Simulation summary

Crystal	System	Functional	Remark	Gibbs energy rise at 25 °C (between the two points that set ωB97M-V's barrier) [kJ/mol]
the aqueous cleavage of the Si-Si bond of Si(OH)3-SiH2F (a cluster model of silicon) by water	3 further explicit waters, in pure water, associative path	B3LYP-D4/C-PCM	this method missed its lab check	103.3